- LaVO2S (P4/mmm), at 8 GPa: PET-OMat-S (machine-learned potential) volume per atom 14.6 Å3/atom